Task: estimate the r2SCAN, of the electrons alone, at long wavelengths result for HfO(ClO₂)₂ [C222].
Answer: refractive index 1.740 and birefringence 0.348

Q: What does r2SCAN+U give for BaY₂NiO₅ (barium yttrium nickel oxide) [Immm]?
A: The largest atomic moment is 1.61 μB, the magnetisation is 0.00 T and the lead of parallel spins over the best other order is -57 meV per magnetic atom.

Task: estimate the r²SCAN result for ScAlBr6 [C2].
Answer: net moment 0.0 μB per atom

Q: What does an independent-particle absorption spectrum (r2SCAN, shifted to G0W0's gap) give for niobium oxide phosphate [Imm2]?
A: The calculated height of the onset of absorption above the band gap is 0.20 eV.